Relaxed structures from a DFT study of As on Ga's site near the interface of Al2O3 on In0.5Ga0.5As(110)

They can include metastable forms and reference structures, such as a clean host or a free molecule. Learned potentials proposed many of the starting structures, and made any amorphous part.

A periodic cell (Al60As55Ga29H4In24O90, charge +2), relaxed in r2SCAN:
262
Lattice="11.849 0 0 0 12.4576 0 0.4713 -0.3127 30.4117" pbc="T T T"
As 1.671 4.133 0.125
As 1.628 8.223 0.172
As 7.364 8.269 0.175
As 1.644 12.436 0.296
As 7.817 4.147 0.418
Ga 3.104 6.193 0.469
Ga 9.08 1.91 0.615
Ga 8.897 6.455 0.641
Ga 8.94 10.035 0.725
Ga 2.786 2.1 0.817
Ga 2.744 10.293 0.764
As 7.75 12.285 0.811
H 8.562 12.309 2.088
In 0.251 4.128 2.331
In 0.285 8.212 2.415
In 6.053 8.211 2.437
In 6.128 4.166 2.472
As 10.454 6.193 2.536
In 0.186 12.361 2.471
As 10.507 2.034 2.604
As 4.468 2.118 2.606
As 4.442 6.163 2.573
As 4.406 10.256 2.581
As 10.467 10.243 2.654
In 5.841 12.395 2.655
As 7.613 -0.046 4.641
Ga 9.028 2.025 4.604
As 1.727 4.114 4.564
As 7.683 4.101 4.597
Ga 9.063 6.168 4.595
As 1.751 8.22 4.606
As 7.65 8.22 4.556
Ga 8.948 10.312 4.609
As 1.737 12.391 4.613
Ga 3.094 2.047 4.676
Ga 3.152 6.156 4.651
Ga 3.076 10.306 4.655
In 6.057 8.248 6.619
In 0.176 -0.001 6.708
As 10.388 2.024 6.691
In 0.164 4.09 6.655
In 6.105 4.086 6.688
As 4.497 6.149 6.732
As 10.389 6.15 6.694
In 0.163 8.185 6.681
As 4.464 10.314 6.699
As 10.405 10.327 6.684
In 6.051 12.383 6.72
As 4.482 2.025 6.752
Ga 3.101 10.312 8.749
As 1.758 -0.057 8.778
As 7.662 -0.053 8.841
Ga 3.11 2.036 8.815
Ga 9.122 2.053 8.805
As 1.724 4.09 8.771
As 7.664 4.078 8.805
Ga 9.11 6.12 8.802
Ga 3.108 6.151 8.767
As 1.745 8.236 8.754
As 7.656 8.225 8.767
As 9.039 10.321 8.77
As 4.489 6.144 10.802
In 0.167 8.198 10.837
As 4.469 10.305 10.787
In 0.173 -0.006 10.852
As 4.464 2.016 10.89
As 10.386 2.029 10.916
In 0.176 4.078 10.896
In 6.086 4.074 10.911
As 10.398 6.145 10.903
In 6.047 8.239 10.905
As 10.378 10.324 10.853
In 6.024 -0.073 10.975
As 1.764 -0.104 12.931
Ga 3.137 6.163 12.873
As 1.761 8.245 12.905
Ga 3.157 10.306 12.869
Ga 8.85 10.342 12.89
As 7.592 -0.007 13.036
Ga 3.136 1.99 13.02
Ga 8.999 2.031 13.01
As 1.792 4.079 12.954
As 7.618 4.097 13.027
Ga 9.016 6.146 12.987
As 7.621 8.201 12.97
As 10.284 10.281 14.828
In 11.861 -0.114 14.884
In 11.943 8.301 14.943
As 4.577 10.379 14.864
As 10.462 2.038 15.004
As 4.386 6.155 14.984
As 10.44 6.151 15.007
In 12.059 4.086 15.051
In 6 8.205 15.071
As 4.454 1.997 15.157
In 6.018 4.079 15.156
In 6.211 -0.011 15.335
Ga 2.614 6.453 16.698
Ga 3.02 10.313 16.732
As 1.625 -0.086 16.915
Ga 8.913 10.251 16.918
Ga 2.797 2.045 17.031
As 7.932 3.812 16.997
Ga 9.02 6.006 17.033
As 1.382 8.49 17.135
As 7.58 8.056 17.17
As 1.504 4.266 17.323
As 7.814 -0.04 17.426
Ga 9.633 1.73 17.364
H 3.999 10.427 17.963
H 7.138 3.992 18.273
O 3.583 6.642 18.332
O 10.322 9.994 18.271
O 10.837 2.836 18.462
O 3.391 1.455 18.892
O 9.968 5.55 18.855
O 10.47 0.505 18.997
O 4.98 4.066 19.142
Al 11.344 4.456 19.122
Al 10.967 11.351 19.198
Al 2.097 0.141 19.293
Al 3.795 5.287 19.413
Al 3.854 7.849 19.587
Al 7.029 8.444 19.623
O 5.157 9.027 19.574
Al 9.731 9.104 19.714
O 8.04 9.875 19.674
O 0.779 11.188 19.716
O 8.75 7.661 19.862
Al 11.167 1.833 19.975
Al 4.016 2.683 19.995
O 6.255 11.566 20.065
O 2.767 4.088 20.231
O 3.187 11.274 20.235
O 1.1 1.362 20.273
Al 8.986 6.03 20.257
O 2.278 8.364 20.339
Al 4.845 10.612 20.335
O 5.923 2.292 20.416
Al 6.237 4.009 20.409
O 0.686 5.69 20.403
O 7.338 5.384 20.534
O 4.514 6.504 20.533
Al 1.865 10.108 20.532
O 11.272 8.544 20.653
O 10.061 10.754 20.749
Al 6.299 0.67 20.773
O 10.921 3.606 20.75
Al 8.08 11.194 20.766
Al 0.767 7.39 20.894
O 8.035 0.523 21.102
O 6.689 7.945 21.392
Al 1.651 4.612 21.5
Al 5.929 6.319 21.617
O 10.654 1.179 21.679
O 3.537 2.144 21.677
Al 1.848 1.782 21.805
O 5.437 4.498 21.926
O 9.81 5.934 21.874
Al 11.158 9.954 21.972
O 5.222 0.403 22.085
O 1.167 9.968 22.148
O 4.96 10.178 22.104
Al 8.996 1.402 22.234
Al 10.186 4.2 22.254
O 7.743 10.481 22.395
O 1.125 3.199 22.527
O 8.724 3.137 22.611
Al 6.44 9.249 22.553
O 2.612 5.442 22.719
O 0.551 7.075 22.703
O 1.402 0.495 22.965
Al 4.804 1.968 23.006
Al 10.61 7.151 23.007
Al 11.454 0.417 23.06
O 5.184 6.596 23.182
O 10.399 8.88 23.173
Al 4.738 11.595 23.244
O 11.012 11.239 23.299
Al 4.312 5.028 23.351
O 8.917 0.432 23.715
O 11.114 4.389 23.728
Al 1.942 9.661 23.713
O 2.871 8.181 23.827
O 6.431 1.958 23.898
Al 1.946 6.619 23.917
Al 7.935 11.378 23.955
Al 7.573 3.297 24.116
O 4.255 3.413 24.053
O 3.188 10.888 24.136
O 4.073 0.732 24.171
O 6.116 8.74 24.187
O 6.234 11.675 24.201
Al 0.449 2.995 24.308
O 11.161 1.558 24.366
Al 4.508 7.654 24.408
Al 2.329 0.565 24.493
O 10.107 6.718 24.631
Al 10.693 10.033 24.6
O 6.9 4.751 24.66
O 3.582 6.029 24.918
O 0.673 9.677 24.911
O 2.042 2.237 24.972
O 8.84 10.262 24.963
Al 9.489 1.274 25.23
Al 5.984 0.66 25.281
Al 11.213 5.339 25.269
O 8.802 2.914 25.353
O 0.888 6.398 25.393
Al 3.679 2.789 25.589
O 12.065 3.841 25.868
Al 6.535 8.516 25.904
O 2.04 -0.203 26.045
O 7.7 0.459 25.968
Al 3.308 11.018 25.971
O 7.504 7.017 26.077
O 4.801 8.186 26.133
Al 9.254 7.037 26.163
Al 6.83 5.316 26.29
O 4.908 11.467 26.326
O 5.004 1.804 26.354
O 10.753 10.322 26.379
Al 3.767 5.613 26.649
O 2.979 3.99 26.748
O 10.178 5.652 26.77
O 2.501 9.708 26.829
Al 0.637 9.947 26.767
Al 8.96 10.101 26.792
O 10.071 1.409 26.882
O 7.113 9.821 26.94
O 5.357 5.439 27.096
Al 1.168 6.819 27.14
Al 8.964 3.049 27.155
Al 1.307 3.672 27.253
O 9.431 8.373 27.299
O 2.884 6.963 27.445
O 7.712 4.309 27.486
Al 3.719 8.567 27.523
O 12.135 8.277 27.589
Al 7.898 0.336 27.732
Al 5.732 10.732 27.71
Al 1.745 0.326 27.807
O 0.932 1.979 27.822
O 0.728 5.273 27.956
O 0.485 11.466 27.965
O 9.057 11.465 27.994
Al 4.945 1.212 28.097
Al 11.074 1.857 28.235
O 6.263 -0.124 28.317
O 3.371 0.569 28.268
O 8.018 1.989 28.276
O 10.384 3.503 28.321
Al 10.842 5.205 28.349
O 4.706 9.585 28.511
Al 10.653 8.254 28.623
Al 6.926 3.321 28.847
Al 10.71 11.482 28.78
O 5.408 2.567 29.059
O 10.501 6.601 29.362
O 10.687 0.716 29.509
O 10.579 9.813 29.505
H 4.668 5.901 29.759

A periodic cell (Al60As55Ga29H4In24O90, charge +1, net moment 1 μB), relaxed in r2SCAN:
262
Lattice="11.849 0 0 0 12.4576 0 0.4713 -0.3127 30.4117" pbc="T T T"
As 1.624 4.118 0.136
As 1.601 8.226 0.183
As 7.352 8.277 0.178
As 1.606 12.418 0.31
As 7.822 4.173 0.436
Ga 3.066 6.181 0.481
Ga 9.068 1.93 0.651
Ga 8.896 6.483 0.668
Ga 8.923 10.055 0.726
Ga 2.707 10.285 0.832
As 7.72 12.302 0.795
Ga 2.723 2.082 0.861
H 8.517 12.318 2.083
In 0.206 4.111 2.357
In 0.253 8.204 2.435
In 6.103 4.157 2.486
In 6.04 8.183 2.461
In 0.143 12.336 2.497
As 10.47 2.015 2.648
As 4.443 2.108 2.601
As 4.404 6.144 2.575
As 10.425 6.184 2.565
As 4.387 10.225 2.617
As 10.419 10.221 2.663
In 5.811 12.377 2.67
As 1.675 4.077 4.58
As 7.638 4.07 4.62
Ga 9.016 6.155 4.634
As 1.707 8.184 4.625
As 7.567 8.174 4.612
Ga 8.893 10.254 4.629
As 1.764 12.364 4.586
Ga 3.069 2.027 4.68
Ga 8.982 1.993 4.663
Ga 3.1 6.117 4.66
Ga 3.069 10.249 4.713
As 7.572 12.37 4.651
As 10.37 10.261 6.64
In 0.152 12.359 6.626
As 10.336 1.944 6.74
In 6.028 4.022 6.706
In 11.922 4.032 6.66
As 4.425 6.085 6.731
As 10.305 6.089 6.743
In 11.937 8.118 6.69
In 5.991 12.288 6.723
As 4.428 1.943 6.761
In 6.103 8.108 6.825
As 4.452 10.183 6.757
As 1.698 8.151 8.749
As 7.572 -0.027 8.847
Ga 3.021 1.926 8.808
Ga 8.96 2.038 8.834
As 1.641 3.987 8.781
As 7.594 4.058 8.815
Ga 3.035 6.043 8.765
Ga 8.868 6.172 8.799
As 7.782 8.337 8.794
Ga 3.056 10.245 8.794
As 9.797 11.396 8.78
As 1.67 12.303 8.793
In 6.074 8.052 10.716
As 4.412 6.029 10.812
In 11.925 8.077 10.786
As 4.443 10.128 10.844
As 4.397 1.888 10.885
In 5.997 3.955 10.886
In 11.919 3.975 10.892
As 10.296 6.034 10.866
As 10.332 10.213 10.895
In 5.953 12.247 10.946
In 11.99 12.302 10.944
As 10.32 1.896 10.952
Ga 3.082 6.026 12.859
Ga 8.927 6.023 12.933
As 1.698 8.098 12.859
As 7.532 8.075 12.929
Ga 3.117 10.143 12.912
Ga 8.787 10.205 12.852
Ga 3.092 1.902 13
Ga 8.925 1.899 13.021
As 1.71 3.957 12.957
As 7.544 3.962 13.023
As 1.791 12.243 12.98
As 7.505 12.307 13.049
In 11.815 8.067 14.801
As 10.271 10.145 14.772
In 11.891 12.183 14.909
As 10.318 5.947 14.971
As 4.356 6.027 14.978
As 4.422 10.124 15.038
As 10.437 1.855 15.052
In 12.017 3.954 15.073
In 6.012 8.047 15.062
As 4.407 1.909 15.16
In 6.006 3.958 15.169
In 5.991 12.252 15.246
Ga 2.574 6.328 16.657
Ga 2.706 9.918 16.791
Ga 8.991 10.046 16.859
Ga 2.797 1.965 17.035
As 1.648 12.215 16.994
As 7.937 3.7 17.072
Ga 9.035 5.911 17.075
As 1.046 8.154 17.089
As 7.917 12.27 17.094
As 7.59 7.945 17.201
As 1.504 4.167 17.329
Ga 9.719 1.783 17.435
O 3.568 6.69 18.247
H 3.475 9.507 18.207
O 10.383 10.034 18.257
H 7.205 3.8 18.395
O 10.889 2.893 18.51
O 3.423 1.496 18.908
O 9.99 5.571 18.879
O 10.467 0.568 18.983
O 4.998 4.151 19.114
Al 11.4 4.521 19.168
Al 11.033 11.412 19.153
Al 2.146 0.18 19.329
Al 3.838 5.408 19.4
Al 3.883 8.036 19.37
Al 7.09 8.52 19.627
O 5.29 9.145 19.553
O 8.097 9.963 19.641
Al 9.795 9.175 19.718
O 0.81 11.244 19.787
O 8.818 7.742 19.884
Al 11.207 1.89 20.004
Al 4.038 2.774 19.976
O 6.317 11.697 19.983
O 2.811 4.188 20.222
O 3.262 11.308 20.192
O 1.137 1.414 20.285
Al 9.017 6.103 20.268
O 2.306 8.41 20.294
Al 4.944 10.698 20.34
O 5.959 2.379 20.412
Al 6.263 4.102 20.371
O 0.7 5.737 20.39
O 4.571 6.684 20.414
O 7.365 5.471 20.511
Al 1.935 10.144 20.53
O 11.331 8.618 20.646
O 10.112 10.825 20.731
Al 6.347 0.76 20.778
O 10.967 3.656 20.786
Al 8.165 11.265 20.76
Al 0.818 7.449 20.864
O 8.087 0.601 21.088
O 6.759 8.024 21.394
Al 1.689 4.679 21.498
Al 5.922 6.433 21.558
O 10.692 1.223 21.678
O 3.577 2.214 21.661
Al 1.891 1.849 21.814
O 5.427 4.613 21.862
O 9.845 5.996 21.881
Al 11.231 10.023 21.954
O 5.256 0.457 22.066
O 5.032 10.256 22.093
Al 9.039 1.471 22.24
O 1.241 10.02 22.151
Al 10.221 4.269 22.272
O 7.794 10.561 22.379
O 1.172 3.266 22.53
O 8.763 3.2 22.617
Al 6.502 9.317 22.553
O 2.652 5.511 22.708
O 0.597 7.127 22.683
O 1.448 0.557 22.967
Al 4.84 2.025 22.997
Al 10.661 7.216 23.003
Al 11.5 0.477 23.064
O 5.202 6.683 23.14
O 10.453 8.946 23.149
Al 4.779 11.657 23.243
Al 4.356 5.102 23.33
O 11.067 11.298 23.285
O 8.967 0.494 23.712
O 11.157 4.452 23.739
Al 1.995 9.72 23.721
O 2.914 8.238 23.829
O 6.47 2.012 23.88
Al 1.988 6.682 23.91
O 4.301 3.48 24.031
Al 7.982 11.446 23.956
Al 7.606 3.352 24.121
O 3.248 10.937 24.139
O 4.109 0.786 24.15
O 6.168 8.802 24.181
O 6.28 11.739 24.184
Al 0.493 3.061 24.317
O 11.205 1.624 24.363
Al 4.553 7.717 24.399
Al 2.37 0.633 24.499
O 6.923 4.808 24.65
O 10.163 6.79 24.631
Al 10.738 10.088 24.583
O 3.637 6.083 24.906
O 0.718 9.734 24.904
O 8.882 10.315 24.945
O 2.091 2.306 24.961
Al 9.528 1.335 25.235
Al 6.014 0.701 25.29
Al 11.265 5.403 25.279
O 8.838 2.974 25.35
O 0.938 6.461 25.391
Al 3.722 2.869 25.58
O 12.119 3.903 25.876
Al 6.582 8.574 25.899
O 2.083 -0.142 26.044
O 7.744 0.512 25.957
Al 3.356 11.086 25.977
O 7.552 7.075 26.063
O 4.845 8.246 26.119
Al 9.302 7.099 26.164
O 5.032 1.865 26.336
Al 6.874 5.377 26.284
O 4.963 11.549 26.305
O 10.792 10.378 26.354
Al 3.808 5.678 26.644
O 3.017 4.056 26.745
O 10.223 5.711 26.768
O 2.543 9.773 26.821
Al 0.671 10.006 26.763
Al 9.01 10.16 26.782
O 10.114 1.476 26.882
O 7.16 9.888 26.921
O 5.4 5.51 27.083
Al 1.208 6.884 27.146
Al 9.011 3.116 27.156
Al 1.349 3.73 27.279
O 9.473 8.435 27.295
O 2.926 7.03 27.431
O 7.759 4.377 27.478
Al 3.763 8.63 27.512
O 12.168 8.34 27.582
Al 7.947 0.4 27.728
Al 5.784 10.802 27.696
Al 1.779 0.372 27.825
O 0.965 2.024 27.817
O 0.768 5.34 27.957
O 0.51 11.514 27.955
O 9.104 11.525 27.979
Al 4.977 1.279 28.091
O 6.306 -0.054 28.3
O 3.413 0.609 28.264
Al 11.107 1.911 28.253
O 8.057 2.054 28.26
O 10.428 3.564 28.318
Al 10.881 5.268 28.36
O 4.759 9.649 28.476
Al 10.689 8.307 28.633
Al 6.969 3.386 28.846
Al 10.744 11.533 28.803
O 5.443 2.649 29.015
O 10.527 6.659 29.362
O 10.709 0.764 29.513
O 10.596 9.863 29.506
H 4.607 5.881 29.745

A periodic cell (Al60As55Ga29H4In24O90, charge +1, net moment 1 μB), relaxed in r2SCAN:
262
Lattice="11.849 0 0 0 12.4576 0 0.4713 -0.3127 30.4117" pbc="T T T"
As 1.62 4.115 0.13
As 7.319 8.27 0.147
As 1.607 8.224 0.179
As 1.606 12.418 0.316
As 7.803 4.169 0.439
Ga 3.063 6.176 0.476
Ga 9.048 1.922 0.639
Ga 8.874 6.486 0.653
Ga 8.888 10.056 0.671
Ga 2.706 10.285 0.837
As 7.69 12.302 0.781
Ga 2.719 2.08 0.858
H 8.497 12.301 2.063
In 0.171 4.114 2.33
In 0.25 8.202 2.424
In 6.024 8.189 2.442
In 6.082 4.15 2.489
In 0.135 12.348 2.494
As 10.447 2.014 2.637
As 4.416 2.101 2.616
As 4.394 6.145 2.574
As 10.405 6.193 2.553
As 4.372 10.235 2.633
As 10.42 10.226 2.56
In 5.805 12.383 2.681
Ga 8.975 10.267 4.546
Ga 8.955 1.972 4.649
As 1.633 4.079 4.554
As 7.623 4.063 4.621
Ga 3.067 6.107 4.642
Ga 8.993 6.144 4.619
As 1.692 8.187 4.626
As 7.591 8.193 4.571
As 1.673 12.351 4.644
Ga 3.001 2.021 4.672
Ga 3.029 10.268 4.718
As 7.564 12.357 4.662
As 10.367 10.26 6.601
As 4.355 2.012 6.745
As 10.324 1.961 6.734
In 6.032 4.035 6.719
In 11.94 4.028 6.674
As 4.374 6.063 6.727
As 10.33 6.092 6.712
In 0.103 8.132 6.715
In 5.965 8.126 6.657
In 5.949 -0.047 6.752
As 4.422 10.262 6.752
In 0.106 12.384 6.756
As 8.154 10.238 7.679
As 7.584 -0.077 8.844
Ga 3.006 1.939 8.833
As 1.643 4.01 8.803
As 7.621 3.995 8.824
Ga 9.048 6.04 8.829
Ga 3.011 6.088 8.79
As 7.584 8.071 8.779
As 1.647 8.165 8.821
Ga 3.019 10.233 8.784
Ga 9.047 1.958 8.863
As 1.657 12.312 8.858
As 10.167 10.241 10.653
As 4.441 6.054 10.808
As 4.408 1.905 10.891
In 6.015 3.966 10.903
In 11.935 3.98 10.92
As 10.37 6.079 10.919
In 6.014 8.151 10.914
In 11.851 8.281 10.893
As 4.408 10.203 10.851
In 11.875 12.17 10.942
As 10.357 1.888 10.972
In 5.986 12.276 10.959
Ga 8.988 10.234 12.776
Ga 3.101 6.036 12.868
Ga 8.922 6.016 12.932
As 1.725 8.1 12.873
Ga 3.1 10.168 12.945
As 1.751 12.245 12.948
Ga 3.082 1.886 13
Ga 8.921 1.886 13.02
As 1.734 3.964 12.97
As 7.553 3.959 13.035
As 7.623 8.129 12.973
As 7.556 12.271 13.05
In 11.837 8.088 14.816
As 10.288 10.161 14.815
In 11.906 12.191 14.92
As 10.448 1.864 15.048
As 4.381 6.038 14.98
As 10.331 5.965 14.965
As 4.441 10.137 15.045
In 12.023 3.966 15.078
In 6.036 8.063 15.064
As 4.417 1.899 15.152
In 6.006 3.956 15.178
In 6.027 12.258 15.235
Ga 2.592 6.328 16.657
Ga 2.722 9.916 16.796
Ga 9 10.051 16.878
Ga 2.813 1.958 17.034
As 1.665 12.213 16.999
As 7.945 3.704 17.07
Ga 9.043 5.915 17.068
As 1.065 8.148 17.106
As 7.928 12.277 17.109
As 7.598 7.949 17.209
As 1.52 4.165 17.328
Ga 9.725 1.783 17.428
O 3.589 6.688 18.247
H 3.491 9.504 18.215
O 10.395 10.028 18.271
H 7.218 3.811 18.396
O 10.897 2.89 18.506
O 3.436 1.494 18.911
O 9.999 5.569 18.876
O 10.478 0.564 18.986
O 5.009 4.148 19.116
Al 11.409 4.518 19.163
Al 11.042 11.41 19.161
Al 2.158 0.178 19.33
Al 3.85 5.406 19.402
Al 3.893 8.034 19.372
Al 7.099 8.515 19.633
O 5.301 9.141 19.56
Al 9.803 9.171 19.727
O 8.105 9.958 19.651
O 0.819 11.243 19.793
O 8.826 7.738 19.889
Al 11.216 1.887 20.001
Al 4.048 2.773 19.977
O 6.325 11.693 19.986
O 2.822 4.186 20.223
O 3.271 11.306 20.197
O 1.146 1.414 20.283
Al 9.026 6.097 20.265
O 2.316 8.408 20.3
Al 4.952 10.695 20.343
O 5.969 2.377 20.416
Al 6.273 4.099 20.373
O 0.709 5.735 20.391
O 4.579 6.681 20.42
O 7.375 5.468 20.514
Al 1.945 10.142 20.534
O 11.336 8.613 20.656
O 10.12 10.825 20.74
Al 6.355 0.757 20.777
O 10.975 3.653 20.782
Al 8.173 11.263 20.765
Al 0.827 7.446 20.864
O 8.095 0.599 21.089
O 6.768 8.02 21.401
Al 1.698 4.677 21.496
Al 5.931 6.43 21.562
O 10.701 1.223 21.679
O 3.584 2.213 21.662
Al 1.899 1.848 21.812
O 5.436 4.61 21.865
O 9.855 5.992 21.879
Al 11.238 10.02 21.96
O 5.264 0.456 22.067
O 5.038 10.254 22.096
Al 9.048 1.469 22.238
O 1.247 10.019 22.154
Al 10.23 4.265 22.268
O 7.799 10.561 22.384
O 1.18 3.264 22.53
O 8.77 3.199 22.616
Al 6.508 9.315 22.557
O 2.659 5.509 22.708
O 0.604 7.125 22.685
O 1.455 0.555 22.965
Al 4.846 2.024 22.995
Al 10.667 7.215 22.999
Al 11.508 0.475 23.063
O 5.209 6.679 23.144
O 10.459 8.944 23.156
Al 4.785 11.656 23.243
Al 4.362 5.099 23.329
O 11.075 11.297 23.291
O 8.972 0.494 23.712
O 11.164 4.445 23.737
Al 1.999 9.718 23.723
O 2.919 8.236 23.833
O 6.475 2.012 23.88
Al 1.993 6.679 23.91
O 4.305 3.477 24.032
Al 7.985 11.448 23.958
Al 7.613 3.351 24.117
O 3.249 10.938 24.139
O 4.117 0.785 24.15
O 6.17 8.801 24.184
O 6.284 11.738 24.187
Al 0.5 3.058 24.315
O 11.212 1.621 24.364
Al 4.557 7.714 24.4
Al 2.378 0.628 24.496
O 6.926 4.804 24.649
O 10.165 6.781 24.624
Al 10.742 10.088 24.587
O 3.64 6.08 24.907
O 0.722 9.732 24.908
O 8.887 10.318 24.946
O 2.096 2.301 24.962
Al 9.537 1.337 25.233
Al 6.018 0.706 25.285
O 8.844 2.975 25.349
Al 11.268 5.398 25.274
O 0.941 6.456 25.389
Al 3.724 2.867 25.579
O 12.122 3.899 25.876
Al 6.583 8.569 25.901
O 2.085 -0.145 26.041
O 7.744 0.515 25.955
Al 3.357 11.082 25.977
O 7.551 7.068 26.06
O 4.848 8.239 26.122
Al 9.301 7.09 26.153
O 5.032 1.861 26.337
Al 6.873 5.372 26.283
O 4.963 11.541 26.309
O 10.796 10.376 26.36
Al 3.81 5.674 26.644
O 3.018 4.053 26.745
O 10.223 5.704 26.762
O 2.546 9.768 26.824
Al 0.675 10.002 26.764
Al 9.01 10.157 26.779
O 10.116 1.475 26.882
O 7.162 9.882 26.923
O 5.401 5.5 27.085
Al 1.211 6.879 27.142
Al 9.01 3.113 27.155
Al 1.35 3.727 27.279
O 9.473 8.428 27.281
O 2.928 7.025 27.433
O 7.759 4.373 27.478
Al 3.765 8.625 27.513
O 12.172 8.334 27.579
Al 7.943 0.399 27.724
Al 5.784 10.796 27.697
Al 1.779 0.372 27.816
O 0.964 2.022 27.819
O 0.767 5.338 27.957
O 0.515 11.514 27.954
O 9.1 11.526 27.971
Al 4.975 1.271 28.089
O 6.305 -0.059 28.301
O 3.41 0.603 28.267
Al 11.107 1.91 28.254
O 8.056 2.051 28.26
O 10.425 3.562 28.323
Al 10.879 5.265 28.355
O 4.762 9.643 28.48
Al 10.687 8.3 28.617
Al 6.962 3.382 28.841
Al 10.743 11.532 28.786
O 5.438 2.641 29.016
O 10.517 6.657 29.356
O 10.703 0.758 29.51
O 10.583 9.86 29.478
H 4.609 5.867 29.745
